Q: What does r²SCAN give for Cd2Mg2SSeTe2 in Pmm2 (ε_biax = +1% in the (001) plane, all other strains zero)?
A: The electron effective mass is 0.18 m_0.

Q: What does LDA give for PbGe3Se4 in Pm ((001) plane strained biaxially by -1.5%) (remark: doubtful: the gap is so narrow that the bands may be inverted)?
A: The electron effective mass is 0.18 m_0.

Q: What does rev-vdW-DF2 give for W3MoSe4Te4 in Pmm2 (-3% uniaxial strain along [001], other dimensions held)?
A: The electron effective mass is 0.54 m_0.

Q: What does GGA-PBEsol give for SnZrBa2O6 in P4/mmm ((001) plane strained biaxially by +2.4%)?
A: The electron effective mass is 0.31 m_0.